Calculated properties

We ran r2SCAN+rVV10 on manganese at the coincidence interface joining Cu(111) to a graphene bilayer (area per solute 0.66 nm², commensurate at 12:13 surface cells, twist angle of 16.1°, in-plane strains of -1.5% and -1.5% in the graphene) (remark: not checked against measurements; an idealized interface, with no sites tried inside the graphene) and found that its free-surface segregation energy from a substitutional site in bulk Cu (negative if bound) (solute on the Cu fracture surface) is -0.14 eV. We ran r2SCAN+rVV10 on a freestanding (100)-oriented antipolar Pbca HfO<sub>2</sub> thin film with a thickness of 6 cation layers (planes indexed in a 10.0 Å × 5.2 Å × 5.0 Å cell, 3 O → 2 N exchanges at a coverage of 1 per 26 Å² cell on each face) (remark: not checked against measurements) and found that its mean cation Bader charge in cation layer 1 (counted from the surface, mean of both faces) is 2.45 e, its mean cation Bader charge in cation layer 2 (counted from the surface, mean of both faces) is 2.56 e and its mean cation Bader charge in cation layer 3 (counted from the surface, mean of both faces) is 2.66 e. We ran PBEsol on rescaled r2SCAN geometries on cleavage along the (100) plane of MoSi<sub>2</sub> (space group I4/mmm) (C11b structure, cleaved between layers 1.60 Å apart, both surfaces terminated by Mo and Si) (remark: not checked against measurements) and found that its relaxed work of separation (both faces together, in the 1×1 cell) is 5.92 J/m², its rigid work of separation (both faces together, unrelaxed) is 6.18 J/m² and its peak traction (in rigid separation, estimated at r2SCAN's peak opening) is 43.2 GPa. When the ligand transfer F* + SiCl2(CH3)2 → Cl* + SiFCl(CH3)2, which hands Cl to a top Al atom (originally bonded to 2 O and 2 F) on amorphous Al<sub>2</sub>O<sub>3</sub> with 7.2×10¹⁴ F atoms/cm² (surface unit cell of 1.11 nm²) is calculated with RPBE//r2SCAN+rVV10 (remark: not checked against measurements; one patch of a glass that a learned potential made; the surface is metastable, as it has a lower form), the adsorption energy before reaction (negative if bound) is -0.08 eV, the reaction energy (from the separated reactants to the separated products) is -0.12 eV, the reaction energy (from the separated reactants to the adsorbed products, before desorption) is 0.01 eV and the desorption energy of the gaseous product is -0.13 eV. When the reaction [C7H5O2]* + MoCl5 → Cl* + [C7H5O2]MoCl4 at a full inhibitor layer of benzoic acid (bound by PhCOOH + NH2* → C7H5O2* + NH3; 4.3 per nm²) on NH<sub>2</sub>/NH-terminated amorphous Si<sub>3</sub>N<sub>4</sub> (4.3 NH<sub>2</sub>/nm², 4.3 NH/nm²) (1.16 nm² supercell, gas pressure 10 Pa) is calculated with transition-state theory on rev-vdW-DF2//r2SCAN+rVV10 (remark: not checked against measurements; from a constrained structure, not a true saddle; its edge-sharing tetrahedra may be unusually reactive; one patch of a glass that a learned potential made; the final products' energy is unknown; the slab has a lower form; with estimated vibrations), the log10 of the net rate per site in s⁻¹, ignoring competing reactions (250 °C) is -38.2, the log10 of the net rate per site in s⁻¹, ignoring competing reactions (400 °C) is -30.2 and the log10 of the net rate per site in s⁻¹, ignoring competing reactions (550 °C) is -25.0. When [MoO<sub>3</sub>(H<sub>3</sub>SiO<sub>4</sub>)]⁻(aq) (tetrahedral, singlet, ligand bound by 1 O, protonated at O ×3; ligand, in any protonation state: silicate) is calculated with ωB97M-V/SMD//B3LYP-D4 with no outer waters, the Wiberg bond order from Mo to the ligand's O is 0.66 and the Wiberg bond order from Mo to oxo is 1.50. We ran PBEsol on an In<sub>Ga</sub> center in zinc blende GaP (neutral charge state) and found that its on-site force constant of In (in any direction) is 10.2 eV/Å². When the ligand transfer F* + SiCl4 → Cl* + SiFCl3, which hands Cl to a top Ga atom (originally bonded to 3 F and 2 O; already with 2 Cl in place of as many F) on fluorinated β-Ga<sub>2</sub>O<sub>3</sub>(010) with 11.6 F/nm² (surface unit cell of 1.37 nm²) is calculated with ωB97M-V//r2SCAN+rVV10 (remark: not checked against measurements; the surface is metastable, as it has a lower form), the adsorption energy before reaction (negative if bound) is -0.71 eV. We ran r2SCAN+rVV10//rev-vdW-DF2 on CH3NCH2 adsorbed on Al-terminated θ-CuAl2(001) (remark: the same calculation in rev-vdW-DF2 missed its lab check on binding energies) and found that its harmonic free energy of adsorption at 10 Pa (200 °C) is -1.29 eV, its harmonic free energy of adsorption at 10 Pa (300 °C) is -1.01 eV and its harmonic free energy of adsorption at 10 Pa (400 °C) is -0.74 eV. We ran rev-vdW-DF2 with spin-orbit coupling on a two-layer H-MoTe<sub>2</sub> slab with parallel orientation and AbA-BcB stacking order (-2% in-plane biaxial strain, sites labeled bottom to top, uppercase for anions and lowercase for cations) (remark: not checked against measurements) and found that its calculated band gap is 0.82 eV. When the 13 O atoms (those within 4 Å of the defect) at interstitial H (charge -1; as H on metal; nearest metals In at 1.9 Å, In at 2.0 Å, Zn at 3.3 Å, Zn at 3.3 Å and Ga at 3.3 Å) in glassy InGaZnO<sub>4</sub> is calculated with r2SCAN (remark: not checked against measurements; a learned potential made the glass; usually not the lowest form at this charge; without the cell's charged background, about 0.2 eV higher per unit of positive charge), the mean initial-state O 1s binding-energy shift (relative to the same atoms without the defect) is -0.16 eV. When the gas-phase silylation NbBr5 + SiH4 → Nb(SiH3)Br4 + HBr is calculated with PBE0-D3(BJ)//ωB97X-D3(BJ) (remark: not checked against measurements), the reaction enthalpy at 298 K is 83.5 kJ/mol. When polar orthorhombic (Pca21) Hf0.5Zr0.5O2 with Er on 6.25% of the cation sites and compensating vacancies on 1.56% of the O sites ((111) film at +2% biaxial strain, one quasi-random Hf15Zr15Er2O63 cell) is calculated with r2SCAN+rVV10 (remark: not checked against measurements; 4f levels left out), the calculated band gap (counting any defect levels) is 3.83 eV. We ran r2SCAN on (Mg, Zr)-codoped GaN in the rocksalt structure (4.17% and 4.17% of cation sites, respectively) (fully relaxed Ga<sub>44</sub>Mg<sub>2</sub>Zr<sub>2</sub>N<sub>48</sub> supercell, one special quasi-random structure) (remark: the same calculation in r2SCAN+rVV10 missed its lab check) and found that its energy relative to the wurtzite phase is 813.2 meV per formula unit. When HCOOH(a) → HCO(a) + OH(a) on fluorine-precovered molybdenum (110) at 10.7 F nm⁻² (1.12 nm² surface supercell) is calculated with optB88-vdW//rev-vdW-DF2 (remark: the same calculation in rev-vdW-DF2 missed its lab check on clean surfaces' barriers; the layer has a lower arrangement that the search missed; the barrier may be too high, as the path starts above the reactants' lowest state; the layer rearranges into a higher form than its reference, and a lower one may exist), the energy of the transition state less that on the clean surface, both relative to the gas is 0.59 eV. When the elementary step cyclo[C(CH<sub>2</sub>CH<sub>3</sub>)(O)CHCHCHCH]* + O* -> cyclo[C(CH<sub>2</sub>CH<sub>3</sub>)(O)CCHCHCH]* + OH* on the Ru(10-15) surface is calculated with optB88-vdW//rev-vdW-DF2 (remark: not checked against measurements), the reaction energy (each species adsorbed separately) is 0.34 eV. When splitting of chemisorbed SiHF<sub>3</sub> into adsorbed SiHF<sub>2</sub> and a fluorine adatom on Si-terminated NbSi<sub>2</sub>(10-12) is calculated with harmonic transition-state theory on RPBE//rev-vdW-DF2, the log10 of the forward rate constant in s⁻¹ (200 °C) is 6.2, the log10 of the forward rate constant in s⁻¹ (300 °C) is 7.2, the log10 of the forward rate constant in s⁻¹ (400 °C) is 7.9, the log10 of the backward rate constant in s⁻¹ (300 °C, per site at unit coverages) is 9.9 and the log10 of the reaction probability per collision from the gas (300 °C) is -8.8. We ran HSE06 ΔSCF on r2SCAN geometries on a Zn atom (with a share of the trapped electrons; neighbours O at 1.87, 2.00 and 2.49 Å; nearest metal Zn at 2.48 Å; 1.58 Å from the defect) at an O vacancy holding one H (charge -1; as H on metal; the missing O was bonded to 1 In, 1 Ga and 2 Zn; nearest metals Zn at 1.6 Å, In at 1.6 Å, Zn at 2.1 Å, Zn at 2.4 Å and Ga at 2.9 Å) in amorphous In-Ga-Zn oxide (In:Ga:Zn = 1:1:4) (remark: not checked against measurements; a learned potential made the glass; it may ionize in a larger cell; metals trap two of the electrons, and in HSE06 such forms are almost never as stable as charge +1; without the cell's charged background, about 0.2 eV higher per unit of positive charge) and found that its core-level Zn 2p binding-energy shift (relative to its element's mean in the defect-free film) is 0.00 eV. We ran HSE06 on H_i point defect near the interface of a-HfO<sub>2</sub> on a-InGaZn<sub>4</sub>O<sub>7</sub> (amorphous HfO<sub>2</sub> layer, 0.7 Å away from interface 2, bonded to 1 oxygen when the charge is +1, and to 1 indium and 1 zinc when it is -1) (remark: one site in one model) and found that its net spin moment (charge state +1) is 0.00 μB, its length of the H atom's shortest bond, to O (charge state +1) is 0.966 Å and its intrinsic atomic orbital (IAO) charge of the H atom (charge state +1) is 0.38 e. We ran r2SCAN-D4/SMD//B3LYP-D4 on the aqueous cleavage of the Si-O bond of Si(OH)2(O⁻)-OSiH3 (a cluster model of SiO2 in an alkali) by H3PO4 (microsolvated by 3 extra waters, 1 mol/L etchant, associative route) (remark: this method missed its lab check; the change with temperature is unreliable) and found that its log10 of the Eyring rate per bond in s⁻¹ (80 °C, 1 mol/L of etchant) is 3.2 and its log10 of the Eyring rate per bond in s⁻¹ (160 °C, 1 mol/L of etchant) is 4.7. We ran PBE0-D3(BJ)//ωB97X-D3(BJ) on the gas-phase oxidative addition Ru(dmbd)(CO)2 + H2O → RuH(dmbd)(OH)(CO)2 (dmbd: 2,3-dimethylbutadiene) (remark: the same calculation in ωB97M-V missed its lab check on activation energies; part of the path wasn't followed, so the barrier may be higher) and found that its activation enthalpy at 298 K (from separated reactants, singlet path) is 96.8 kJ/mol. We ran B2GP-PLYP-D3(BJ)//ωB97X-D3(BJ) on the gas-phase dissociative electron attachment e⁻ + InMe(OSiH3) → In(OSiH3)⁻ + CH3 (remark: not checked against measurements) and found that its thermochemical threshold energy at 0 K is 0.16 eV. We ran PBE0-D3(BJ)/SMD//B3LYP-D4 with 12 explicit outer waters on H⁺ dissociation from aqueous [NbOF<sub>3</sub>(OH)(H<sub>2</sub>O)]⁻ to form [NbOF<sub>3</sub>(OH)<sub>2</sub>]²⁻ (remark: the same calculation in ωB97M-V/SMD missed its lab check; the method's mean absolute error on like measurements is 2.2 log units) and found that its pKa at 25 °C is 5.7. We ran LAK on r2SCAN geometries on a Zn atom (neighbours O at 1.93, 1.99, 2.02 and 2.10 Å; H at 1.90 Å; nearest metal Zn at 2.89 Å; 1.9 Å from the defect) at interstitial H (charge 0; as H on metal; nearest metals Zn at 1.7 Å, Zn at 1.9 Å, In at 2.7 Å, Ga at 3.1 Å and In at 3.3 Å) in amorphous indium gallium zinc oxide with an atomic ratio of In:Ga:Zn = 3:1:2 (remark: a learned potential made the glass; the structure isn't a minimum in HSE06; the isotropic part lacks core polarization; this form is never the stable one in HSE06) and found that its isotropic ⁶⁷Zn hyperfine coupling is -36.7 MHz, its principal ⁶⁷Zn hyperfine value (smallest in size) is -26.2 MHz, its principal ⁶⁷Zn hyperfine value (middle in size) is -38.5 MHz and its principal ⁶⁷Zn hyperfine value (largest in size) is -45.2 MHz.